First-principles data

compound  space group  system  functional  remark  result
ZnCo2Ge  Fm-3m  on the lattice of FeCo2Ge  GGA-PBEsol  doubtful  mean distance to the nearest neighbour 2.446 Å; mean distance from the Zn site to its 8 nearest neighbours 2.446 Å
GeSb<sub>2</sub>SeTe<sub>3</sub>  -  atomically thin sheet, isotropic in-plane strain of +0.5%  GGA-PBEsol  -  mean distance to the nearest neighbour 2.889 Å; height between the outermost atoms 10.77 Å; shortest distance from Sb to its first shell of neighbours 2.760 Å; longest distance from Sb to its first shell of neighbours 3.125 Å
TiTaNbN<sub>3</sub>  Imm2, No. 44  +3.6% [010]/[100] shear strain  GGA-PBEsol  -  mean distance to the nearest neighbour 2.134 Å; shortest distance from Ti to its first shell of neighbours 2.086 Å; longest distance from Ti to its first shell of neighbours 2.164 Å
TiO<sub>2</sub>  Pnma, No. 62  +2.25% [100]/[001] shear strain  GGA-PBEsol  -  mean distance to the nearest neighbour 1.825 Å; shortest distance from O to its first shell of neighbours 1.767 Å; longest distance from O to its first shell of neighbours 1.978 Å
SnBiSbTe<sub>4</sub>  -  atomically thin sheet, isotropic in-plane strain of -3%  GGA-PBE  -  mean distance to the nearest neighbour 3.074 Å; height between the outermost atoms 11.55 Å; shortest distance from Bi to its first shell of neighbours 3.046 Å; longest distance from Bi to its first shell of neighbours 3.275 Å
Pb<sub>2</sub>NBr  R-3m, No. 166  cell parameters taken from Pb<sub>2</sub>NI  r²SCAN  -  mean distance to the nearest neighbour 2.835 Å; mean distance from the Br site to its 6 nearest neighbours 3.404 Å
ordered Ge<sub>0.5</sub>Si<sub>0.5</sub>O<sub>2</sub>  P2<sub>1</sub>, No. 4  cell parameters taken from SnSiO<sub>4</sub>  GGA-PBEsol  -  mean distance to the nearest neighbour 1.644 Å; mean distance from the Ge site to its 4 nearest neighbours 1.741 Å
ordered Cd<sub>0.75</sub>Zn<sub>0.25</sub>S  P3m1, No. 156  cell parameters taken from Cd<sub>3</sub>ZnSe<sub>4</sub>  GGA-PBEsol  -  mean distance to the nearest neighbour 2.547 Å; mean distance from the S site to its 4 nearest neighbours 2.585 Å
PtPd<sub>2</sub>NiSi<sub>4</sub>  Pm, No. 6  under biaxial strain of +2% in the (001) plane, other dimensions fixed  DFT-LDA  -  mean distance to the nearest neighbour 2.373 Å; shortest distance from Pd to its first shell of neighbours 2.414 Å; longest distance from Pd to its first shell of neighbours 2.878 Å
HfSeO  -  atomically thin sheet, isotropic in-plane strain of +1%  GGA-PBEsol  -  mean distance to the nearest neighbour 2.303 Å; height between the outermost atoms 2.506 Å; shortest distance from Hf to its first shell of neighbours 2.138 Å; longest distance from Hf to its first shell of neighbours 2.138 Å
Ba<sub>3</sub>HfTi<sub>2</sub>O<sub>9</sub>  P4/mmm, No. 123  cell parameters taken from Ba<sub>3</sub>HfZr<sub>2</sub>O<sub>9</sub>  r²SCAN  -  mean distance to the nearest neighbour 2.238 Å; mean distance from the Ti site to its 6 nearest neighbours 2.078 Å
GaBi  P4/nmm, No. 129  cell parameters taken from InBi  GGA-PBEsol  -  mean distance to the nearest neighbour 3.002 Å; mean distance from the Ga site to its 12 nearest neighbours 3.484 Å
IrRu<sub>3</sub>Si<sub>4</sub>  Pm, No. 6  cell parameters taken from IrNi<sub>3</sub>Si<sub>4</sub>  GGA-PBEsol  -  mean distance to the nearest neighbour 2.344 Å; mean distance from the Ru site to its 10 nearest neighbours 2.515 Å
ScVAlAs  Pm, No. 6  +3.38% [100]/[010] shear strain  GGA-PBEsol  -  mean distance to the nearest neighbour 2.543 Å; shortest distance from V to its first shell of neighbours 2.596 Å; longest distance from V to its first shell of neighbours 2.907 Å
LiMgGa<sub>2</sub>Ge<sub>2</sub>  P3m1, No. 156  +2.25% [0001]/[1-100] shear strain  GGA-PBEsol  -  mean distance to the nearest neighbour 2.675 Å; shortest distance from Li to its first shell of neighbours 2.813 Å; longest distance from Li to its first shell of neighbours 3.302 Å
Zr<sub>4</sub>Al<sub>2</sub>CN  P-3m1, No. 164  cell parameters taken from Ti<sub>4</sub>Al<sub>2</sub>CN  GGA-PBE  -  mean distance to the nearest neighbour 2.313 Å; mean distance from the Zr site to its 3 nearest neighbours 2.164 Å
cubic perovskite CsPbCl<sub>3</sub>  -  under biaxial strain of +1.6% in the (001) plane, other dimensions fixed  GGA-PBE  -  mean distance to the nearest neighbour 3.125 Å; shortest distance from Cs to its first shell of neighbours 4.081 Å; longest distance from Cs to its first shell of neighbours 4.113 Å
CaSnO<sub>2</sub>  -  atomically thin sheet, isotropic in-plane strain of -1.6%  GGA-PBE  -  mean distance to the nearest neighbour 2.154 Å; height between the outermost atoms 2.015 Å; shortest distance from Sn to its first shell of neighbours 2.112 Å; longest distance from Sn to its first shell of neighbours 2.308 Å
HfN  Fm-3m, No. 225  cell parameters taken from TiN  GGA-PBE  -  mean distance to the nearest neighbour 2.125 Å; mean distance from the Hf site to its 6 nearest neighbours 2.125 Å
ordered PtGe<sub>0.5</sub>Si<sub>0.5</sub>  Pmc2<sub>1</sub>, No. 26  cell parameters taken from Ni<sub>2</sub>GeSi  GGA-PBE  -  mean distance to the nearest neighbour 2.361 Å; mean distance from the Pt site to its 10 nearest neighbours 2.545 Å
Ru<sub>4</sub>IrCu<sub>3</sub>Al<sub>6</sub>  Amm2, No. 38  +4.5% [001]/[010] shear strain  r²SCAN  -  mean distance to the nearest neighbour 2.521 Å; shortest distance from Al to its first shell of neighbours 2.448 Å; longest distance from Al to its first shell of neighbours 3.275 Å
CoPtSi2  P21  +2.25% biaxial strain in the (010) plane, other dimensions held  GGA-PBEsol  -  mean distance to the nearest neighbour 2.379 Å; shortest distance from Si to its first shell of neighbours 2.332 Å; longest distance from Si to its first shell of neighbours 3.159 Å
beta-Ge3N4  P63/m  -3.6% biaxial strain in the (0001) plane, other dimensions held  GGA-PBEsol  -  mean distance to the nearest neighbour 1.796 Å; shortest distance from N to its first shell of neighbours 1.789 Å; longest distance from N to its first shell of neighbours 1.811 Å
K<sub>4</sub>CdP<sub>2</sub>  R-3m, No. 166  cell parameters taken from K<sub>4</sub>ZnP<sub>2</sub>  GGA-PBEsol  -  mean distance to the nearest neighbour 2.842 Å; mean distance from the Cd site to its 2 nearest neighbours 2.365 Å